Computed values

protolytic cleavage of a ligand from Ti(CH3)Cl3 by (CH3)3CNH2 yielding Ti((CH3)3CNH)(CH3)Cl2 and HCl in the gas phase
functional: ωB97X-D3(BJ)
R_Ti–Cl (reacting bond in reactant 1): 2.17 Å
Mayer bond order (MBO) of the reactive Ti–Cl bond in the first reactant: 1.15
Ti Hirshfeld charge (first reactant): 0.45 e
R_H–N (reacting bond in reactant 2): 1.02 Å
H–N Mayer bond order in the second reactant (reacting bond): 0.99

product complex of the gas-phase ligand exchange Ti(CH3)CpCl2 + Al(CH3)3 → Ti(CH3)2CpCl + Al(CH3)2Cl, singlet
functional: ωB97X-D3(BJ)
Ti-Cl internuclear distance for the bond broken in going from reactants to products: 2.53 Å
Mayer bond order of the Ti–Cl bond broken in the reaction: 0.57
Al-C internuclear distance for the bond broken in going from reactants to products: 4.37 Å
Mayer bond order of the Al–C bond broken in the reaction: 0.00
d(Ti–C) for the bond formed by the reaction: 2.09 Å
Mayer bond order for the titanium–carbon bond established in the course of the reaction: 1.17